First-principles data

Calculations on RbCN (Pmmn) (on the lattice of KCN) with HSE06 yield a calculated smallest direct gap of 6.969 eV.
Calculations on rhombohedral ordered Cd0.25Zn0.75O (R-3m) ((0001) in-plane biaxial strain of +2%, no out-of-plane cell relaxation) with PBEsol yield a median energy of the optical transitions of 5.920 eV, an energy relative to the unstrained cell of 9.347 meV/atom and a mean in-plane stress, positive in tension of 7.152 GPa.
With HSE06, we obtain for stannite Cu2CdSnTe4 (uniaxial strain ∥ [110]: +3%, transverse dimensions constant) a calculated smallest direct gap of 0.521 eV.
With PET-OMAD-S (machine-learned potential), we obtain for rhombohedral ordered Mg0.2Cd0.8S0.6Se0.4 (R3m) a shear modulus (Hill average) of 14.74 GPa, a Young's modulus (Hill average) of 40.59 GPa, an elastic constant C11 of 80.09 GPa, an elastic constant C12 of 44.76 GPa, an elastic constant C13 of 39.45 GPa and an elastic constant C33 of 85.48 GPa.
With SevenNet-l3i5 (machine-learned potential), we obtain for NbTi2O6 (P312) an energy of formation of -2.76 eV/atom.
Calculations on orthorhombic Co2Rh2NiAg (Amm2) with PBEsol+DMFT yield a largest lasting moment of a d shell in the paramagnet of 1.389 μB, a largest instantaneous moment of a d shell of 1.820 μB and a mass enhancement of the quasiparticles of 2.744.
With PET-MAD-S 1.6 (machine-learned potential), we obtain for cubic BaNbS3 (Pm-3m) (+0.5% isotropic strain within the (001) plane) an energy relative to the unstrained cell of 0.562 meV/atom and a mean in-plane stress, positive in tension of 0.758 GPa.
With PBEsol+SOC, we obtain for gamma-MnS (P63mc) (remark: not the ground state) a net moment of 2.45 μB/atom.
With optB86b-vdW, we obtain for hexagonal UPdGe (P-62m) a net moment of 0.81 μB/atom.
In experiments on SiP (Cmc21), the formation enthalpy is -15 kcal/mol. Calculations on hexagonal silicon phosphide (P6_3mc) with r2SCAN+D3(BJ) yield an energy of formation of 0.06 eV/atom.
Calculations on orthorhombic V2WSi6 (C222) (+2% strain applied along the [001] axis) with MACE-MPA-0 (machine-learned potential) yield a volume of 13.0 Å³/atom.
With EAM (force field), we obtain for trigonal Co7Pd2 (P-31m) (remark: without LO-TO splitting) a top optical phonon of 269 cm-1.
Calculations on Y3C2 (R-3m) (-0.8% biaxial strain in the (11-20) plane) with r²SCAN yield a lattice constant a of 3.613 Å, a lattice constant c of 27.98 Å, a density of 4.556 g/cm³, a mean distance to the nearest neighbour of 2.423 Å, a shortest distance from C to its first shell of neighbours of 2.375 Å and a longest distance from C to its first shell of neighbours of 2.636 Å.
With MACE-MPA-0 (machine-learned potential), we obtain for tetragonal ZrCoZn5 (P4/mmm) (-1.6% isotropic strain within the (001) plane) a volume of 16.1 Å³/atom.
With r2SCANh, we obtain for trigonal KMgBiI6 (P312) (+0.5% isotropic strain within the (0001) plane) a calculated band gap of 3.69 eV.
Calculations on monoclinic C26H10F4S4 (P2_1/c) (at p = 2 GPa) with HSE06+D3(BJ) (remark: doubtful: the cell isn't fully relaxed) yield a calculated smallest direct gap of 2.754 eV and a hole mass (harmonic mean over directions) of 3.982 m_e.
Calculations on tetragonal Sn2ZrO4 (P4_2/mbc) (at the lattice parameters of Sn2TiO4) with HSE06 yield a calculated band gap of 2.14 eV.
Calculations on LaScAg2Cd2As4 (P3m1) with SCAN yield a calculated band gap of 0.64 eV.
Calculations on tetragonal ordered Hf0.5Zr0.5CoCuZn (P-4m2) with PBEsol yield a density of 9.726 g/cm³, a mean distance to the nearest neighbour of 2.611 Å, a lattice constant a of 4.268 Å, a lattice constant c of 6.050 Å and a mean distance from the Cu site to its 8 nearest neighbours of 2.616 Å.
With BEEF-vdW, we obtain for Sr4Hf3RuO12 (P4/mmm) (on the lattice of Ba4Hf3RuO12) a density of states within about 0.4 eV of the Fermi level of 0.134 states/eV per atom, a spin polarisation near the Fermi level of -50.84 % and a largest spin moment on one atom of 1.564 μB.
With MACE-MPA-0 (machine-learned potential), we obtain for Zr3PtS6Se2 (P3m1) (remark: doubtful: it includes the strain energy of another functional's geometry) an energy of formation of -1.19 eV/atom.
With r²SCAN, we obtain for monoclinic tin disulfide (P2_1/c) a volume of 29.2 Å³/atom.
With PBEsol, we obtain for monoclinic Fe5Co2 (C2/m) (-1.5% strain applied along the [010] axis) a density of states within about 0.2 eV of the Fermi level of 0.712 states/eV per atom, a spin polarisation near the Fermi level of -12.16 %, a largest spin moment on one atom of 2.527 μB, an energy relative to the unstrained cell of 1.762 meV/atom and a uniaxial stress, positive in tension of -3.169 GPa.
Calculations on trigonal La2S2Te (P-3m1) with HSE06 yield a volume of 30.2 Å³/atom.
Calculations on Ta2OsIr2NiZn2 (C222) (at 15 GPa) with r²SCAN yield a calculated band gap of 0.00 eV.
Calculations on trigonal NaCaScF6 (P3) with PET-MAD-S 1.6 (machine-learned potential) (remark: without LO-TO splitting) yield a top optical phonon of 462 cm-1.
Calculations on hexagonal Ca3Au2AgTl3 (P-62m) with r²SCAN (remark: doubtful) yield a density of states within about 0.2 eV of the Fermi level of 0.516 states/eV per atom.
Calculations on rhombohedral PbB2ZrO6 (R-3) (at p = 4 GPa) with HSE06 yield a calculated smallest direct gap of 5.587 eV.
With PBEsol, we obtain for monoclinic ZnNbVO6 (Cm) (-1% strain applied along the [100] axis) (remark: doubtful) a mean electron mass of 2.36 m_e.
Calculations on monoclinic Pb3S2Br2 (C2/m) with r²SCAN yield a volume of 33.2 Å³/atom.
Calculations on UNi2Al3 (P6/mmm) with PBEsol (remark: not the ground state) yield an energy of formation of -0.37 eV/atom.
With r²SCAN, we obtain for tetragonal ordered CaCd0.5Zn0.5Se2 (I-42m) an energy of formation of -1.35 eV/atom.